Computed values

We ran r²SCAN+rVV10 on W3Si6C6N14 (space group P-62m) (no spin) and found that its energy of formation is -0.77 eV per atom.
When Rh2InPb2 (space group P63/mmc) is calculated with r²SCAN, the energy of formation is -0.11 eV per atom.
When KCaAs (space group P63/mmc) is calculated with r²SCAN+rVV10, the energy of formation is -0.96 eV per atom.
When SnB2O3F2 (space group P31m) is calculated with r²SCAN+rVV10, the energy of formation is -2.57 eV per atom.